Calculated properties

When SiGe₄C (P3m1, #156) (at p = 1.5 GPa) is calculated with PBEsol, the mean atomic volume is 18.3 Å³ per atom.
When Sc₃Te₂Se (P3̄m1, #164) is calculated with r²SCAN, the mean atomic volume is 23.8 Å³ per atom.